Simulation summary

hybrid DFT (HSE06) gives carbon at the boron position (C_B) in barium platinum boride Ba3Pt7B2 [#12] (1 out of 6) a substitution energy E_sub of 2.30 eV.